Computed values

V<sub>5</sub>S<sub>4</sub> (I4/m, tetragonal), (100) plane strained biaxially by -1.2% by r2SCAN → calculated energy gap 0.00 eV